Computed values

formula	space group	functional	fraction of hole scattering due to polar phonons in the pure crystal at 900 K [%]	p-type power factor anisotropy at 900 K (AMSET, best-axis peak over worst-axis value at the same doping)	p-type PF_max (AMSET, best axis, 900 K) [μW/(cm K²)]	AMSET electrical conductivity at 900 K for a hole concentration of 10¹⁹ cm⁻³ [S/cm]	AMSET-calculated mobility at 900 K for a hole concentration of 10¹⁹ cm⁻³ [cm²/(V s)]
ZnMg3Te4	P-43m	AMSET without the carriers' screening of phonons (r2SCAN's bands fitted to HSE06's, with spin-orbit coupling)	91	1.0	11.7	9	6